Simulation summary

Formula; Space group; Method; Result
Ag3CaGa2; Cmmm; r²SCAN; "width of the photon-energy range with hyperbolic dispersion 0.00 eV; average interband dielectric loss factor ε″ over the 800–2500 nm band 32"
Cr5Te2Se6; C2/m; r²SCAN; on-site magnetic moment m_Te -0.22 μB
Sr2ZnHfS5; Cmc21; r²SCAN; ΔE(VB1–VB2) 0.00 eV
t-sodium thioantimonate; -; r²SCAN; ΔE(VB1–VB2) 0.00 eV
La4RhIrTe2; P2/m; r2SCAN+rVV10; "450 nm reflectance 46 %; 550 nm reflectance 39 %; 633 nm reflectance 36 %; 650 nm reflectance 34 %"
BaGaY; P4/nmm; r²SCAN; "orbital-resolved DOS at E_F for Ba 5d (eV⁻¹ per Ba atom) 0.14; orbital-resolved DOS at E_F for Y 4d (eV⁻¹ per Y atom) 0.28; orbital-resolved DOS at E_F for Ga 4s (eV⁻¹ per Ga atom) 0.001; orbital-resolved DOS at E_F for Ga 4p (eV⁻¹ per Ga atom) 0.17"
GaLa; Pm-3m; r²SCAN; "Bader volume averaged over La sites 24.8 Å3; Bader volume averaged over Ga sites 28.9 Å3"
Ag2Br8KNp; P-1; r2SCAN+rVV10; "Ag–Br nearest-neighbor distance 2.59 angstrom; Np–Br nearest-neighbor distance 2.76 angstrom; K–Br nearest-neighbor distance 3.29 angstrom"
NbFeCoIr; Pmmm; r²SCAN; "number of electrons in occupied 4d states per Nb atom 4.3; DOS-weighted average of E − E_F over occupied Nb 4d states -3.39 eV; number of electrons in occupied 3d states per Fe atom 6.7; DOS-weighted average of E − E_F over occupied Fe 3d states -2.69 eV; number of electrons in occupied 3d states per Co atom 7.8; DOS-weighted average of E − E_F over occupied Co 3d states -1.95 eV"
AlAu6Ge2; C2/m; r²SCAN; elastic constant C46 -6.6 GPa
Ag3GaMg4; P4/mmm; r²SCAN; compression modulus 66 GPa
Cu2Hf3Se8Tl2; C2/m; r2SCAN+rVV10; "V_zz(Tl) -3.79 ×10²¹ V/m²; η of the EFG at Tl 0.37; V_zz(Cu) -0.56 ×10²¹ V/m²; η of the EFG at Cu 0.83; Cu quadrupolar coupling constant C_Q (absolute value) 2.96 MHz; highest nuclear quadrupole resonance frequency of copper 1.64 MHz"
O7SU3; Pm; r2SCAN+U; "U–O nearest-neighbor distance 2.01 angstrom; U–S nearest-neighbor distance 2.54 angstrom"
AsLa6Si2Te3; C2/m; r2SCAN+rVV10; Fermi-level density of states g(E_F) in the presence of SOC 0.24 per eV per atom
CoZnGa4; Ibam; r²SCAN; "Zn quadrupolar coupling constant C_Q (absolute value) 26.1 MHz; highest nuclear quadrupole resonance frequency of zinc 7.76 MHz"
Mg8PtAu2; C2/m; r²SCAN; mean atomic volume 19 Å³/atom
Ba4MgSr3; P4/mmm; r²SCAN; mean atomic volume 57 Å³/atom
CaZn(CO3)2; R-3; r²SCAN; "V_zz(Ca) -1.97 ×10²¹ V/m²; η of the EFG at Ca 0.00; Ca quadrupolar coupling constant C_Q (absolute value) 1.95 MHz; highest nuclear quadrupole resonance frequency of calcium 0.417 MHz; V_zz(Zn) -0.53 ×10²¹ V/m²; η of the EFG at Zn 0.00"
Cu2Mg4Y; Cmmm; r²SCAN; "unscreened Drude plasma energy 6.33 eV; smallest eigenvalue of the unscreened plasma frequency tensor 5.83 eV; lowest plasmon energy 11.47 eV; Q_LSP (−ε′/ε″) at 633 nm 0.88; opaque-surface solar absorptance α_sol 25 %; daylight transmittance of a 10 nm film 29 %"
AgAu3Ba2In4; P-4m2; r²SCAN; "orbital-resolved DOS at E_F for Ba 5d (eV⁻¹ per Ba atom) 0.78; orbital-resolved DOS at E_F for Ag 4d (eV⁻¹ per Ag atom) 0.065; orbital-resolved DOS at E_F for Au 5d (eV⁻¹ per Au atom) 0.096; orbital-resolved DOS at E_F for In 5s (eV⁻¹ per In atom) 0.057; orbital-resolved DOS at E_F for In 5p (eV⁻¹ per In atom) 0.80"
CaCsF6Sc; Imma; r2SCAN + spin-orbit coupling; "spin-orbit-induced spin splitting in the valence band 0.00 meV; valence-band spin-splitting strength α_v 0.00 eV Å; SOC-induced conduction-band spin splitting 0.00 meV; spin-splitting coefficient α for conduction electrons 0.00 eV Å"
AlFeV; I4mm; r²SCAN; "imaginary part of the interband dielectric function at 3 eV 19; imaginary part of the interband dielectric function at 5 eV 7.3"
AgBa2Pd6Sb; C2/m; r²SCAN; "imaginary part of the interband dielectric function at 3 eV 10; imaginary part of the interband dielectric function at 5 eV 4.1"
Bi2CuO6Ta; P21/c; r²SCAN; "electron density-of-states effective mass 0.62 mₑ; N_c at 300 K 1.2e+19 cm^-3; CB1–CB2 separation 0.62 eV; effective hole mass 1.7 mₑ; density of states effective mass of holes 1.6 mₑ; VB effective density of states at 300 K 5.2e+19 cm^-3"
In6LaY5; Immm; r²SCAN; "imaginary part of the interband dielectric function at 3 eV 11; imaginary part of the interband dielectric function at 5 eV 5.0"
C10H8Cl2CuN2; P-1; r2SCAN+rVV10 shifted to the HSE06 gap; "refractive index extrapolated to infinite wavelength 1.86; ε_inf 3.47; n(589 nm) 1.92; long-wavelength birefringence 0.458; birefringence at 589 nm 0.520; constringence 20"
MgPd2Sc2; P4/mbm; r²SCAN; worst-axis resistivity scaling figure of merit ρ_0 × λ 23.9 ×10⁻¹⁶ Ω m²
CsReF6; R-3; r²SCAN; "elastic shear modulus 6.1 GPa; Young's modulus of elasticity 16.0 GPa; Poisson ratio 0.31; volumetric mass density 5.01 g/cm3; bulk modulus −V(∂P/∂V) 14.3 GPa; elastic anisotropy (universal index) 3.4"
AlHo2Ni2; Immm; r²SCAN; E_f -0.6 eV per atom
Sc2(SeO3)3·3H2O; R3c; r²SCAN; "m_n* parallel to the (001) plane 13 mₑ; c-axis electron effective mass 3.9 mₑ"
CrSe3Zr; R-3; r²SCAN; N(E_F) 0.25 per eV per atom
AuTi4Zn5; C2/m; r²SCAN; magnetization M 0.0 μ_B/atom